Within r2SCAN with the gap of HSE06, with independent particles, ordered BeGe0.5Si0.5P2 (No. 82) is found to have a thin-film extinction coefficient (k) at λ = 193 nm of 3.14 and an index of refraction of the film at 193 nm of 2.17.
Within r2SCAN+rVV10, with independent particles, Ti5Se8 (No. 12) is found to have a thin-film extinction coefficient (k) at λ = 193 nm of 1.72 and an index of refraction of the film at 193 nm of 1.49.
Within r2SCAN+rVV10, with independent particles, Bi3Rh2Ca3 (No. 63) is found to have a thin-film extinction coefficient (k) at λ = 193 nm of 2.02, an index of refraction of the film at 193 nm of 1.67 and a film thickness required to reach an optical density of 3 at 193 nm of 53 nm.
OsCs3O4 (No. 62) was studied in r2SCAN with the gap of HSE06, with independent particles, where its thin-film extinction coefficient (k) at λ = 193 nm equals 1.20, its index of refraction of the film at 193 nm equals 1.80 and its film thickness required to reach an optical density of 3 at 193 nm equals 89 nm.